formula & symmetry & theory & result \\
\hline
cubic Au$_2$NiZn & Fm-3m, no. 225 & GGA-PBEsol & lowest q = 0 optical phonon frequency ν$_{opt}$ (minus sign if imaginary) 102.9 1/cm \\
tetragonal CaLi$_4$N$_2$ & I4$_1$/amd, no. 141 & GGA-PBEsol & lowest q = 0 optical phonon frequency ν$_{opt}$ (minus sign if imaginary) 99.16 1/cm; average high-frequency dielectric constant 6.114; directionally averaged lattice thermal conductivity κ$_L$ at 300 K 6.485 W/m-K; lattice thermal conductivity perpendicular to the c axis at 300 K 7.937 W/m-K; phonon thermal conductivity along the c-axis at 300 K 3.582 W/m-K; mean κ$_{lat}$ of the monoisotopic crystal at T = 300 K 6.659 W/m-K \\